Computed values

According to r2SCAN+rVV10, the band of the Si-O stretch of OH bonded to Hf and Si (mixed with the bend of OH bonded to Si; motion of the slab's own bonds; one mode per cell) at the reacting site after the step O-HfCl3* + Me2NNH2 → O-HfCl2(NHNMe2)* + HCl (earlier: HfCl4 binds at O-H and loses Cl as HCl) on alpha-cristobalite SiO2 (101) surface carrying 4.9 × 10¹⁴ single silanols/cm² (cell covering 1.6 square nanometres) (remark: not checked against measurements; the product may have lower forms) has a surface-normal component of the infrared intensity per cell of 10 km/mol.